First-principles data

crystal, functional, result
"Σ3(111) grain boundary in Cu with C in hole 1 and O for its roomy atom and its tight atom taken out, in a 6-fold cell", PET-MAD (a learned potential), segregation energy per defect -0.423 eV; boundary energy -0.0100 J/m²; excess volume 0.744 Å
O adsorbed on monolayer Pt on Ir/Os(0001) under +4.5% strain, PET-MAD (a learned potential), O adsorption energy at 1/4 ML -2.16 eV; O adsorption energy from 1/4 to 1/2 ML -1.56 eV; O adsorption energy from 1/2 to 1 ML -0.575 eV; upright O vibration at 1/4 ML 414 cm⁻¹
"Se substituting for Si in the amorphous Ti0.50(Si,Ge)0.50 film of a contact to Si0.5Ge0.5 (sample 4, site 1, 4 Ti and 3 Si neighbors)", "r2SCAN (VASP, relaxed, force limit: 0.015)", segregation energy from the bulk -2.14 eV; shift of the electron barrier 0.0789 eV; volume added by the dopant 7.32 Å³
"phosphorus replacing silicon at site 2 (surrounded by 3 Ge and 1 Si) in atomic layer 4 of sample 4 of an amorphous Ti0.50(Si,Ge)0.50 contact on Si0.5Ge0.5", "a tunnelling model on r2SCAN (VASP, relaxed)", log10 of the contact resistivity in Ω cm² -9.40
a Σ5(310) grain boundary in Cu, "LDA (SIESTA, unrelaxed, basis: double-ζ polarised, transmission mesh ang: 130)", specific resistance 0.1519 fΩ m²
"phosphorus dopant replacing silicon at site 4 of plane 2, next to 1 Ni, 2 Ge and 2 Si atoms, at the interface between Si0.5Ge0.5 and amorphous Ni0.50(Si,Ge)0.50 (sample 4)", DFT-r2SCAN, "volume added by the dopant 0.0112 Å³; energy left once the dopant is taken out 0.00028 eV; volume change left once the dopant is taken out, in size 0.035 Å³"
"gallium replacing silicon at site 1 (surrounded by 2 Ge and 2 Si) in atomic layer 2 of sample 14 of an amorphous Ti0.50(Si,Ge)0.50 contact on Si0.5Ge0.5", "r2SCAN (VASP, relaxed)", segregation energy from the bulk -0.565 eV; shift of the electron barrier 0.189 eV; volume added by the dopant 2.76 Å³
"P hopping along O-Si⁴⁺-O in amorphous SiO2, model A (around 27: Si-O-Si 126° and 129°)", DFT-HSE06, formation energy relative to the atom in crystalline Si 3.04 eV; energy change in the hop -0.613 eV; migration barrier 3.72 eV
ruthenium (10-13) grain boundary co-doped with carbon (interstitial site 2) and sulfur (tight substitutional site), PET-MAD (a learned potential), segregation energy per defect -0.0685 eV; excess volume 0.916 Å
"O2 on Ru(0001), with oxygen at 3/4 ML", PET-MAD (a learned potential), O2 dissociation barrier 0.00 eV; O2 dissociative adsorption energy -4.52 eV
O adsorbed on monolayer Ir on Cd/Ag(111) under +4% strain, BEEF-vdW (Quantum ESPRESSO), O adsorption energy at 1/4 ML -3.05 eV; O adsorption energy from 1/4 to 1/2 ML -1.88 eV; O adsorption energy from 1/2 to 1 ML -1.62 eV; change in work function at 1/4 ML -0.15 eV; upright O vibration at 1/4 ML 265 cm⁻¹
"As_i in the a-Ti0.33Si0.67 layer of a contact to Si (site 2, coordination 2 Ti + 6 Si, sample 3)", "PET-MAD (a learned potential, unrelaxed)", segregation energy from the bulk 1.18 eV
insertion of GeHCl into the ClH2Si–Cl bond, ωB97M-V (PySCF), binding energy of the complex 26.98 kJ/mol; reaction energy -69.70 kJ/mol
"sulfur diffusion via Si⁰–Si²⁺–O in Si(001)/SiO2 interface model A (entry 55, d(Si–Si) = 2.37 Å, ∠Si–O–Si = 148°)", DFT-HSE06, energy change in the hop 2.69 eV; migration barrier 3.95 eV
chemisorbed oxygen on Zr(0001) dosed at 450 K with 1 L of O2, kinetic Monte Carlo on BEEF-vdW (VASP), oxygen coverage 0.21 ML
"B hopping along Si¹⁺-C(for Si¹⁺)-O at a Si(110)/SiO2 interface, model A (entry 29: Si-Si 2.38 Å, Si-O-Si 143°)", PET-MAD (a learned potential), energy change in the hop 0.294 eV; migration barrier 0.659 eV
oxygen on a monolayer of Pt on Pt on Al(111), PET-MAD (a learned potential), O adsorption energy at 1/4 ML -2.09 eV; O adsorption energy from 1/4 to 1/2 ML -1.34 eV; O adsorption energy from 1/2 to 1 ML 0.00914 eV; upright O vibration at 1/4 ML 417 cm⁻¹
Σ9(221) boundary in copper with one carbon atom in interstice 1 and another replacing the host atom at the spacious site, "LDA (SIESTA, on a learned potential's structure, single-ζ)", specific resistance 1.053 fΩ m²
a Σ11(113) grain boundary in Mo with C in hole 1, "r2SCAN (our DFT code, on a learned potential's structure, mesh ang: 32)", segregation energy per defect -2.79 eV; boundary energy 0.695 J/m²
O/Ir(111) system at an applied strain of +2.5%, PET-MAD (a learned potential), O adsorption energy at 1/4 ML -2.94 eV; O adsorption energy from 1/4 to 1/2 ML -2.27 eV; O adsorption energy from 1/2 to 1 ML -1.07 eV; upright O vibration at 1/4 ML 442 cm⁻¹
"B for Ge in plane 1 (site 3, with 1 Ti, 2 Ge and 1 Si as neighbours) at a contact of amorphous Ti0.33(Si,Ge)0.67 on Si0.5Ge0.5, sample 2", "r2SCAN (VASP, relaxed)", segregation energy from the bulk 0.561 eV; shift of the electron barrier -0.145 eV; volume added by the dopant -2.26 Å³
"Se_Si in the film at the a-Ti0.50Si0.50/Si interface (wide sample 6, site 14, coordination: 5 Ti, 2 Si)", "r2SCAN (VASP, relaxed)", segregation energy from the bulk -1.75 eV; shift of the electron barrier 0.0134 eV; volume added by the dopant 2.85 Å³
"a Σ3 twist (110) grain boundary in Cu with S for its roomy atom, in a 3-fold cell", PET-MAD (a learned potential), segregation energy per defect -0.211 eV; boundary energy 0.719 J/m²; excess volume 0.314 Å
insertion SiHF + H3Si–PH2 → H3Si–SiHF–PH2, MP2 (PySCF), binding energy of the complex 54.60 kJ/mol; insertion barrier 2.10 kJ/mol
oxygen on a monolayer of Re on Os(0001) at +2% strain, the mean of r2SCAN and BEEF-vdW, O adsorption energy at 1/4 ML -3.62 eV; O adsorption energy from 1/4 to 1/2 ML -3.45 eV; O adsorption energy from 1/2 to 1 ML -3.13 eV; change in work function at 1/4 ML -0.054 eV; upright O vibration at 1/4 ML 529 cm⁻¹; energy of swapping the top two layers under oxygen 0.26 eV/atom
a (10-12) grain boundary in Ru with C in hole 2 and P for its tight atom, PET-MAD (a learned potential), segregation energy per defect -0.653 eV; excess volume 0.911 Å
"P-doped a-Ti0.50Si0.50/Si contact (sample 14, dopant on Si site 4 in plane 3, with 4 Si neighbors)", "r2SCAN (our DFT code, unrelaxed)", segregation energy from the bulk -0.506 eV; shift of the electron barrier -0.245 eV
S-substituted (10-11) grain boundary of Ru (large-volume site), "r2SCAN (our DFT code, on a learned potential's structure)", specific resistance 0.6209 fΩ m²
"silicon migration across the Ge–O–Si²⁺ bridge (no. 10, germanium in place of another Si²⁺, Si–O–Si = 139°) in model A of the (001) silicon/SiO2 interface strained by +2.0%", DFT-HSE06, energy change in the hop 0.851 eV; migration barrier 1.93 eV
(20-21) GB in Ru with S and O interstitials at sites 1 and 2 respectively, DFT-r2SCAN, segregation energy per defect -1.93 eV; boundary energy -1.57 J/m²; excess volume 0.979 Å; specific resistance 0.9602 fΩ m²
O/Nb(110), BEEF-vdW (VASP), O adsorption energy at 1/4 ML -4.72 eV; change in work function at 1/4 ML 0.00 eV; upright O vibration at 1/4 ML 463 cm⁻¹
O adsorbed on monolayer Re on Cu/Pd(111) under -2% strain, r2SCAN (our DFT code), O adsorption energy at 1/4 ML -3.47 eV; O adsorption energy from 1/4 to 1/2 ML -3.65 eV; O adsorption energy from 1/2 to 1 ML -3.28 eV; upright O vibration at 1/4 ML 553 cm⁻¹